When Ca$_{4}$AsSbO (space group I4mm, tetragonal) (biaxially strained by +1.6% in the (100) plane, cell otherwise fixed) is calculated with r2SCAN, the lowest optical-branch frequency at the BZ center (negative for an imaginary mode) is 87.22 cm^-1.